DFT results

| formula | symmetry | measured | functional | result |
|---|---|---|---|---|
| RbCdZnSb₂ | Cmme, orthorhombic | - | r2SCAN+rVV10 | crystallographic density Dx 5.56 g/cc; E_coh 2.20 eV atom⁻¹; electronic density of states at the Fermi level N(EF) 0.25 per eV per atom |
| LuZrSb | I4/mmm, tetragonal | - | DFT (r2SCAN) | crystallographic density Dx 8.81 g/cc; E_coh 5.03 eV atom⁻¹; electronic density of states at the Fermi level N(EF) 0.89 per eV per atom |
| ErMo₂Al₄C | I4/mmm, tetragonal | - | DFT (r2SCAN) | crystallographic density Dx 6.31 g/cc; formation energy with respect to competing phases 250 meV atom⁻¹; electronic density of states at the Fermi level N(EF) 0.51 per eV per atom |
| LaAu₂Bi | P6₃/mmc, hexagonal | - | DFT (r2SCAN) | crystallographic density Dx 12.13 g/cc; formation energy with respect to competing phases 1 meV atom⁻¹; E_coh 4.06 eV atom⁻¹; electronic density of states at the Fermi level N(EF) 0.26 per eV per atom |
| K3TbF6 | P21/c | - | DFT-PBE | crystallographic density Dx 3.29 g/cc; formation energy with respect to competing phases 3 meV atom⁻¹ |
| sulvanite Cu3NbSe4 | P-43m | - | DFT (r2SCAN) | crystallographic density Dx 5.49 g/cc; formation energy with respect to competing phases -96 meV atom⁻¹; E_coh 4.14 eV atom⁻¹ |
| Li4CrSe2Br3 | P-3m1 | - | r2SCAN+rVV10 | crystallographic density Dx 4.15 g/cc; formation energy with respect to competing phases 8 meV atom⁻¹; E_coh 3.49 eV atom⁻¹ |
| Sr₂NbMoO₆ | I4/m, tetragonal | - | r2SCAN+rVV10 | crystallographic density Dx 5.94 g/cc; formation energy with respect to competing phases 2 meV atom⁻¹; E_coh 6.35 eV atom⁻¹ |
| Sr₂Ag₃Si₅ | P4̄m2, tetragonal | - | DFT-PBE | crystallographic density Dx 5.23 g/cc; formation energy with respect to competing phases 64 meV atom⁻¹; E_coh 3.59 eV atom⁻¹; electronic density of states at the Fermi level N(EF) 0.36 per eV per atom |
| PbGeF₈ | P4₂/m, tetragonal | - | DFT (r2SCAN) | crystallographic density Dx 4.33 g/cc; formation energy with respect to competing phases 11 meV atom⁻¹; E_coh 3.66 eV atom⁻¹ |
| NdN | P6₃mc, hexagonal | NdN (Fm-3m): density = 7.69 g/cm³ | DFT-PBE | crystallographic density Dx 6.50 g/cc; formation energy with respect to competing phases 47 meV atom⁻¹ |
| Mn2TlAsS | I4mm | - | DFT (r2SCAN) | crystallographic density Dx 6.05 g/cc; formation energy with respect to competing phases 9 meV atom⁻¹; E_coh 3.49 eV atom⁻¹ |
| TlMoF₄ | Immm, orthorhombic | - | DFT (r2SCAN) | crystallographic density Dx 6.21 g/cc; E_coh 4.30 eV atom⁻¹ |
| ordered Mg₀.₅Zn₀.₅Pd | P4/mmm, tetragonal | - | DFT (r2SCAN) | crystallographic density Dx 8.50 g/cc; E_coh 3.50 eV atom⁻¹; electronic density of states at the Fermi level N(EF) 0.23 per eV per atom |
| NaGdCl₄ | P1̄, triclinic | - | DFT (r2SCAN) | crystallographic density Dx 3.47 g/cc; formation energy with respect to competing phases -5 meV atom⁻¹; E_coh 4.15 eV atom⁻¹ |
| half-Heusler NbFeBi | F-43m | - | DFT (r2SCAN) | crystallographic density Dx 10.75 g/cc; E_coh 4.30 eV atom⁻¹ |
| LiAlSiS4 | I-4 | - | DFT (r2SCAN) | crystallographic density Dx 2.12 g/cc; formation energy with respect to competing phases 5 meV atom⁻¹; E_coh 4.26 eV atom⁻¹ |
| Li₂CoMnS₄ | I4̄, tetragonal | - | DFT (r2SCAN) | crystallographic density Dx 2.73 g/cc; E_coh 3.77 eV atom⁻¹; electronic density of states at the Fermi level N(EF) 0.348 per eV per atom |
| Sr₇Pt₃ | P6₃mc, hexagonal | - | DFT-PBE | crystallographic density Dx 5.64 g/cc; formation energy with respect to competing phases 23 meV atom⁻¹; E_coh 3.40 eV atom⁻¹; electronic density of states at the Fermi level N(EF) 0.45 per eV per atom |
| CaFe₂F₆ | Fddd, orthorhombic | - | r2SCAN+U | crystallographic density Dx 3.60 g/cc; formation energy with respect to competing phases 61 meV atom⁻¹ |
| NaY(CO3)2 | P-6c2 | - | DFT (r2SCAN) | crystallographic density Dx 3.15 g/cc; E_coh 6.00 eV atom⁻¹ |
| Nb₃SnH | P4₂/mmc, tetragonal | - | DFT (r2SCAN) | crystallographic density Dx 8.57 g/cc; formation energy with respect to competing phases -48 meV atom⁻¹; E_coh 5.29 eV atom⁻¹; electronic density of states at the Fermi level N(EF) 0.28 per eV per atom |
| Pd₂Sb | P6̄2m, hexagonal | Pd2Sb (naldrettite, Cmc21): density = 10.694 g/cm³ (calculated from X-ray cell) | DFT (r2SCAN) | crystallographic density Dx 10.68 g/cc; formation energy with respect to competing phases 39 meV atom⁻¹; E_coh 3.99 eV atom⁻¹; electronic density of states at the Fermi level N(EF) 0.57 per eV per atom |
| Ag₂SnF₆ | P3̄1m, trigonal | - | DFT (r2SCAN) | crystallographic density Dx 5.39 g/cc; formation energy with respect to competing phases -41 meV atom⁻¹; E_coh 3.65 eV atom⁻¹ |